Computed values

Q: What does hybrid DFT (HSE06) give for the neutral Sn vacancy in BaSrZn2Sn2 (P-3m1) (24-atom supercell)?
A: The DOS within ~0.4 eV of E_F is 0.322 states/eV per atom.

Task: estimate the r²SCAN-L result for a Sn-for-Pd substitution in CsCl-type PdAl (1 of 16 replaced).
Answer: DOS within ~0.4 eV of E_F 0.289 states/eV per atom

Task: estimate the MS1 result for Ru4Co5 (I4/mmm).
Answer: DOS within ~0.4 eV of E_F 0.991 states/eV per atom, DOS spin polarization near E_F 0.83 % and maximum site-projected spin moment 1.777 μ_B

Q: What does DFT (PBEsol) give for pyrochlore manganese pyroantimonate (remark: not the ground state; doubtful: the moment doesn't fit the electron count, so bands are partly filled on this k-mesh)?
A: The DOS within ~0.4 eV of E_F is 0.161 states/eV per atom, the DOS spin polarization near E_F is 90.11 % and the maximum site-projected spin moment is 4.365 μ_B.

Q: What does hybrid DFT (HSE06) give for a neutral Ar interstitial in La2PtPdP2 (P-6m2) (24-atom cell)?
A: The DOS within ~0.4 eV of E_F is 0.207 states/eV per atom.

Q: What does r²SCAN+rVV10 give for the neutral Se vacancy (site 3 of 4) in NbWMo2Se8 (Imm2) (24-atom supercell)?
A: The DOS within ~0.4 eV of E_F is 0.338 states/eV per atom.

Q: What does DFT-LDA give for Ti3MoCo2 (P4/mmm)?
A: The DOS within ~0.4 eV of E_F is 0.960 states/eV per atom.

Task: estimate the WC result for A15 V3Au (Pm-3n).
Answer: DOS within ~0.4 eV of E_F 1.423 states/eV per atom

Q: What does DFT (r2SCAN) give for the neutral Hf vacancy in HfTaPd6 (P63/mmc) (48-atom supercell)?
A: The DOS within ~0.4 eV of E_F is 0.290 states/eV per atom.

Task: estimate the DFT-LDA result for a Sn-for-Al substitution in Sc2ZnAl2 (P4/mbm) (1 of 16 replaced).
Answer: DOS within ~0.4 eV of E_F 0.543 states/eV per atom

Task: estimate the DFT (PBEsol) result for MnCo2Ni (P4/mmm).
Answer: DOS within ~0.4 eV of E_F 1.504 states/eV per atom, DOS spin polarization near E_F 30.97 % and maximum site-projected spin moment 2.115 μ_B

Task: estimate the DFT (r2SCAN) result for the neutral N vacancy (site 3 of 8) in Zn3Al2Sn3N8 (Pm) (32-atom supercell).
Answer: DOS within ~0.4 eV of E_F 0.117 states/eV per atom

Task: estimate the hybrid DFT (HSE06) result for an Al-for-Ga substitution in Sc5Ga2Te (Fmmm) (1 of 8 replaced).
Answer: DOS within ~0.4 eV of E_F 0.735 states/eV per atom

Task: estimate the DFT (PBEsol) result for a Ga-for-Al substitution (5-fold site) in BaAuAl6 (P4/mmm) (1 of 24 replaced).
Answer: DOS within ~0.4 eV of E_F 0.254 states/eV per atom

Q: What does HSE12 give for a substitutional Hf dopant in elemental tantalum (Im-3m) (1 of 32 replaced)?
A: The DOS within ~0.4 eV of E_F is 1.003 states/eV per atom.

Q: What does r²SCAN+SOC give for Y3IrPd2Al3 (P31m)?
A: The DOS within ~0.4 eV of E_F is 0.644 states/eV per atom.